amorphous In-Ga oxide (In:Ga = 2:1), O atom (bonded to 1 In and 2 Ga; to 2 In and 1 Ga without the defect; 3.50 Å from the defect) at interstitial H (charge -1; as a hydroxyl; nearest metals In at 2.6 Å, In at 2.6 Å, Ga at 2.8 Å, Ga at 2.9 Å and In at 2.9 Å) by LAK on r²SCAN geometries (remark: such values missed their lab check; a learned potential made the glass; it may ionize in a larger cell; metals trap two of the electrons, and in HSE06 such forms are almost never as stable as charge +1; includes a lasting rearrangement of the glass) => C_Q (e²qQ/h) of ¹⁷O 4.48 MHz
a-In-Ga-O (cation ratio In:Ga = 3:1), O atom (bonded to 2 In and 1 Ga; 2.82 Å from the defect) at an O vacancy holding one H (charge +1; as H on metal; the missing O was bonded to 4 In; nearest metals In at 2.0 Å, In at 2.2 Å, In at 2.4 Å, In at 2.6 Å and In at 3.3 Å) by LAK on r²SCAN geometries (remark: such values missed their lab check; a learned potential made the glass) => C_Q (e²qQ/h) of ¹⁷O 3.42 MHz
amorphous 1:2:1 indium-gallium-zinc oxide, O atom (bonded to 1 In and 2 Ga; 3.83 Å from the defect) at interstitial H (charge -1; as a hydroxyl; nearest metals Ga at 2.5 Å, In at 2.7 Å, In at 3.0 Å, Ga at 3.1 Å and Zn at 3.1 Å) by DFT-r2SCAN (remark: such values missed their lab check; a learned potential made the glass; it may ionize in a larger cell; metals trap two of the electrons, and in HSE06 such forms are almost never as stable as charge +1) => C_Q (e²qQ/h) of ¹⁷O 5.22 MHz, electric field gradient asymmetry parameter 0.31
a-Ga-Zn-O (cation ratio Ga:Zn = 1:5), O atom (bonded to 4 Zn; 2.49 Å from the defect) at an O vacancy holding one H (charge -1; as H on metal; the missing O was bonded to 1 Ga and 2 Zn; nearest metals Ga at 1.5 Å, Zn at 1.5 Å, Zn at 1.9 Å, Zn at 3.1 Å and Zn at 3.2 Å) by DFT-r2SCAN (remark: such values missed their lab check; a learned potential made the glass; it may ionize in a larger cell; metals trap two of the electrons, and in HSE06 such forms are almost never as stable as charge +1) => C_Q (e²qQ/h) of ¹⁷O 2.21 MHz, electric field gradient asymmetry parameter 0.13